Simulation summary

| crystal | symmetry | functional | remark | result |
|---|---|---|---|---|
| Sr2CdZnO2Se2 | P3m1 | r²SCAN | - | electrons per atom (filled shells, Se 4p) 5.3; band centre from the valence band top (filled shells, Se 4p) -2.00 eV |
| SrCaLa2Ni | P4/mmm | r²SCAN | - | shear modulus 13.6 GPa; Young's modulus 35.3 GPa; Poisson ratio 0.30; density 4.19 g/cm³; hydrostatic bulk modulus 29.4 GPa; universal anisotropy index 0.31 |
| Ag2Sc2NpSe6 | C2/m | r²SCAN+rVV10 | - | mean Bader basin volume (Ag) 19.6 Å³; mean Bader basin volume (Sc) 10.8 Å³; mean Bader basin volume (Np) 19.7 Å³; mean Bader basin volume (Se) 31.2 Å³ |
| PdPt9Sn2 | P4/mmm | r²SCAN | - | width of hyperbolic range 0.00 eV; mean interband ε2 from 800 to 2500 nm 47 |
| Nb2PtN | Cmcm | r²SCAN | - | states at Fermi level with spin-orbit coupling 0.45 per eV per atom; cohesive energy with spin-orbit coupling 6.63 eV/atom |
| TiNi12Sn3 | P4/mmm | r²SCAN | - | plasma frequency 1.99 eV; rms Fermi velocity 1.98 ×10⁵ m/s; resistivity times mean free path 29.2 ×10⁻¹⁶ Ω m²; lowest plasma frequency 1.74 eV; highest plasma frequency 2.11 eV; resistivity times mean free path along best axis 26.8 ×10⁻¹⁶ Ω m² |
| MnAl6Si2 | P-62m | r²SCAN | With all its spins parallel, the crystal lies 14 meV per spin above this order in r2SCAN, which is far more than in the model. So its spins don't follow the model, and none of these values can be relied on | Curie Weiss temperature 450 K |
| La2PtCu | Pmc21 | r²SCAN | - | wavelength (dip in reflectance) 440 nm; reflectance (dip in reflectance) 39 % |
| Ni2Rh5Pt | I4/mmm | r²SCAN | - | shear modulus 129 GPa; Young's modulus 331 GPa; Poisson ratio 0.28; density 12.9 g/cm³; hydrostatic bulk modulus 254 GPa; universal anisotropy index 0.40 |
| UHSe2 | R3m | r²SCAN+rVV10 | - | band centre from the valence band top (filled shells, Se 4p) -2.09 eV |
| YSc3S4 | Cmmm | r²SCAN | - | states at the Fermi level per eV per atom of its element (Y 4d) 0.59; states at the Fermi level per eV per atom of its element (Sc 3d) 0.94; states at the Fermi level per eV per atom of its element (S 3p) 0.069 |
| W2IrB2 | P4/mbm | r²SCAN | - | shear modulus 212 GPa; Young's modulus 532 GPa; Poisson ratio 0.25; density 17.1 g/cm³; hydrostatic bulk modulus 357 GPa; universal anisotropy index 0.11 |
| CaNi4B | P6/mmm | r²SCAN | - | colour CIELAB (L*) 80; colour CIELAB (a*) 1; colour CIELAB (b*) 2; colour CIELAB (C*) 3 |
| AgAu3Zn4 | R-3m | r²SCAN | - | states at the Fermi level per eV per atom of its element (Ag 4d) 0.032; states at the Fermi level per eV per atom of its element (Au 5d) 0.055; states at the Fermi level per eV per atom of its element (Zn 3d) 0.005 |
| Sc4AsO2 | Cccm | r²SCAN | - | plasma frequency 1.88 eV; rms Fermi velocity 2.27 ×10⁵ m/s; resistivity times mean free path 32.8 ×10⁻¹⁶ Ω m²; lowest plasma frequency 1.21 eV; highest plasma frequency 2.17 eV; resistivity times mean free path along best axis 24.1 ×10⁻¹⁶ Ω m² |
| Hf2ZrTaCo8 | R3m | r²SCAN | - | nearest neighbours (Co–Co) 2.42 Å; nearest neighbours (Zr–Co) 2.80 Å; nearest neighbours (Ta–Co) 2.81 Å; nearest neighbours (Hf–Co) 2.83 Å |
| Tl2CeSnTe4 | P2/m | HSE06 | - | sizes of the largest moments within atomic spheres (Ce) 1.01 μB |
| Na2NpI8 | C2/m | r²SCAN+rVV10 | - | net magnetic moment 0.2 μB per atom |
| NbMnCo4 | F-43m | r²SCAN | - | permittivity at 633 nm (ε1) -2.0; permittivity at 633 nm (ε2) 27 |
| Cu2AuSnSe4 | I-42m | r²SCAN | - | shear modulus 17.9 GPa; Young's modulus 49.2 GPa; Poisson ratio 0.38; density 6.64 g/cm³; hydrostatic bulk modulus 66.2 GPa; universal anisotropy index 0.91 |
| CsBiSnI6 | P312 | r²SCAN+rVV10 | - | nearest neighbours (Bi–I) 3.09 Å; nearest neighbours (Sn–I) 3.17 Å; nearest neighbours (Cs–I) 3.75 Å |
| MnPd15Sb4 | P4/mmm | r²SCAN | - | states at the Fermi level per eV per atom of its element (Mn 3d) 0.091; states at the Fermi level per eV per atom of its element (Pd 4d) 0.29; states at the Fermi level per eV per atom of its element (Sb 5s) 0.041; states at the Fermi level per eV per atom of its element (Sb 5p) 0.55 |
| Y2Zn12Al5 | R-3m | r²SCAN | - | absorption of a small sphere in water (400 to 700 nm) 7.6 μm²/μm³; absorption of a small sphere in water (700 to 1350 nm) 2.8 μm²/μm³ |
| MnFeAlSi | I-4m2 | r²SCAN | - | volume 12 Å³ per atom |